Simulation summary

formula	system	method	remark	vertical photoionization energy (hole release from charge +4) [eV]
baddeleyite-type hafnium oxide	interstitial C, overall spin moment 0 μB when the defect charge is +4, 1 μB when it is +3, metastable arrangement when it is +4	DFT (r2SCAN)	one charge is never the lowest (negative U); the host also self-traps holes; such energies were too low in their lab check	3.61